{"compound": "TiAlN2", "space_group": "I4_1/amd, tetragonal", "system": "Cl hopping between interstitial positions, at rest Cl takes a site of N and pushes that atom out, in the slowest direction, along [001]", "method": "r²SCAN + harmonic transition-state theory", "remark": "not checked against measurements; the small cell strains the interstitial, raising its energy; the small cell strains the saddle, raising its energy; a lower path may have been missed; most of the impurity would be trapped at vacancies, so a measured diffusivity would be lower", "base-10 logarithm of the diffusivity D (m²/s) at 100 °C": -59.8, "base-10 logarithm of the diffusivity D (m²/s) at 400 °C": -36.1, "base-10 logarithm of the diffusivity D (m²/s) at 800 °C": -25.2, "diffusion activation energy Q (from the slope of the Arrhenius plot at 400 °C) [eV]": 3.93, "base-10 logarithm of the Arrhenius prefactor for diffusion in m²/s at 400 °C": -6.7}
{"compound": "additional B atom in a-WSi2", "system": "mean over cells, no tunneling", "method": "PBEsol + harmonic transition-state theory on rescaled r²SCAN geometries and vibrations", "remark": "not checked against measurements; a site's energy may be too low, if the glass itself settled; the glass itself settled at a site, which makes this unsure; a most stable site has a host atom moved to another place, and a lower one may have been missed; for H in metallic glasses such barriers are mostly above the measured ones; a learned potential made the glass; may be off by several orders of magnitude", "decimal logarithm of diffusivity D in m²·s⁻¹ at T = 25 °C": -38.3, "decimal logarithm of diffusivity D in m²·s⁻¹ at T = 100 °C": -32.0, "decimal logarithm of diffusivity D in m²·s⁻¹ at T = 400 °C": -20.7}
{"compound": "titanium monosilicide (TiSi)", "space_group": "Pnma, orthorhombic", "system": "S hopping between interstitial positions, in the fastest direction, along [010]", "method": "RPBE + harmonic transition-state theory on rescaled r²SCAN geometries and vibrations", "remark": "not checked against measurements; most of the impurity would be trapped at vacancies, so a measured diffusivity would be lower", "base-10 logarithm of the diffusivity D (m²/s) at 100 °C": -25.5, "base-10 logarithm of the diffusivity D (m²/s) at 400 °C": -16.9, "base-10 logarithm of the diffusivity D (m²/s) at 800 °C": -13.0, "diffusion activation energy Q (from the slope of the Arrhenius plot at 400 °C) [eV]": 1.42, "base-10 logarithm of the Arrhenius prefactor for diffusion in m²/s at 400 °C": -6.3}
{"compound": "zirconium disilicide (ZrSi2)", "space_group": "Cmcm, orthorhombic", "system": "Cl hopping between interstitial positions, at rest Cl takes a site of Si and pushes that atom out, in the slowest direction, along [010]", "method": "RPBE + harmonic transition-state theory on rescaled r²SCAN geometries and vibrations", "remark": "not checked against measurements; one saddle of the network is mostly a move of host atoms, with an assumed prefactor; most of the impurity would be trapped at vacancies, so a measured diffusivity would be lower; reaching this path from the most stable site may cost more", "base-10 logarithm of the diffusivity D (m²/s) at 100 °C": -38.1, "base-10 logarithm of the diffusivity D (m²/s) at 400 °C": -24.4, "base-10 logarithm of the diffusivity D (m²/s) at 800 °C": -18.0, "diffusion activation energy Q (from the slope of the Arrhenius plot at 400 °C) [eV]": 2.28, "base-10 logarithm of the Arrhenius prefactor for diffusion in m²/s at 400 °C": -7.3}
{"compound": "rhodium aluminide (RhAl)", "space_group": "Pm-3m, cubic", "system": "He hopping between interstitial positions", "method": "r²SCAN + harmonic transition-state theory", "remark": "not checked against measurements; most of the impurity would be trapped at vacancies, so a measured diffusivity would be lower", "base-10 logarithm of the diffusivity D (m²/s) at 100 °C": -12.3, "base-10 logarithm of the diffusivity D (m²/s) at 400 °C": -9.6, "base-10 logarithm of the diffusivity D (m²/s) at 800 °C": -8.3, "diffusion activation energy Q (from the slope of the Arrhenius plot at 400 °C) [eV]": 0.46, "base-10 logarithm of the Arrhenius prefactor for diffusion in m²/s at 400 °C": -6.1}
{"compound": "VN", "space_group": "P-6m2", "system": "Cl migration by the interstitial mechanism, at rest Cl takes a site of N and pushes that atom out, in the slowest direction, within the (001) plane", "method": "r²SCAN + harmonic transition-state theory", "remark": "not checked against measurements; the lowest interstitial has a host atom off its site, which may take a high barrier to reach; in the undisturbed crystal it would dissolve less, bind to vacancies much more strongly and perhaps move faster; the small cell strains the interstitial, raising its energy; the small cell strains the saddle, raising its energy; one saddle of the network is mostly a move of host atoms, with an assumed prefactor; a lower path may have been missed; most of the impurity would be trapped at vacancies, so a measured diffusivity would be lower", "base-10 logarithm of the diffusivity D (m²/s) at 100 °C": -77.6, "base-10 logarithm of the diffusivity D (m²/s) at 400 °C": -46.0, "base-10 logarithm of the diffusivity D (m²/s) at 800 °C": -31.3, "diffusion activation energy Q (from the slope of the Arrhenius plot at 400 °C) [eV]": 5.26, "base-10 logarithm of the Arrhenius prefactor for diffusion in m²/s at 400 °C": -6.6}
{"compound": "wolfram (W)", "space_group": "Im-3m, cubic", "system": "Ar hopping between interstitial positions", "method": "PBEsol + harmonic transition-state theory on rescaled r²SCAN geometries and vibrations", "remark": "not checked against measurements; the small cell strains the interstitial, raising its energy; the small cell strains the saddle, raising its energy; most of the impurity would be trapped at vacancies, so a measured diffusivity would be lower", "base-10 logarithm of the diffusivity D (m²/s) at 100 °C": -10.8, "base-10 logarithm of the diffusivity D (m²/s) at 400 °C": -9.2, "base-10 logarithm of the diffusivity D (m²/s) at 800 °C": -8.4, "diffusion activation energy Q (from the slope of the Arrhenius plot at 400 °C) [eV]": 0.27, "base-10 logarithm of the Arrhenius prefactor for diffusion in m²/s at 400 °C": -7.1}
{"compound": "an extra B atom in amorphous Ta2N", "system": "mean over cells, no tunneling", "method": "PBEsol + harmonic transition-state theory on rescaled r²SCAN geometries and vibrations", "remark": "not checked against measurements; a most stable site has a host atom moved to another place, and a lower one may have been missed; an unconverged hop may be higher; a site's energy may be too low, if the glass itself settled; for H in metallic glasses such barriers are mostly above the measured ones; a learned potential made the glass; may be off by several orders of magnitude", "decimal logarithm of diffusivity D in m²·s⁻¹ at T = 25 °C": -59.1, "decimal logarithm of diffusivity D in m²·s⁻¹ at T = 100 °C": -48.5, "decimal logarithm of diffusivity D in m²·s⁻¹ at T = 400 °C": -29.8}
{"compound": "TiAl", "space_group": "P4/mmm", "system": "Cl migration by the interstitial mechanism, in the fastest direction, along [001]", "method": "r²SCAN + harmonic transition-state theory", "remark": "not checked against measurements; run without spin, though r2SCAN would give the crystal moments; most of the impurity would be trapped at vacancies, so a measured diffusivity would be lower", "base-10 logarithm of the diffusivity D (m²/s) at 100 °C": -28.7, "base-10 logarithm of the diffusivity D (m²/s) at 400 °C": -18.4, "base-10 logarithm of the diffusivity D (m²/s) at 800 °C": -13.6, "diffusion activation energy Q (from the slope of the Arrhenius plot at 400 °C) [eV]": 1.71, "base-10 logarithm of the Arrhenius prefactor for diffusion in m²/s at 400 °C": -5.6}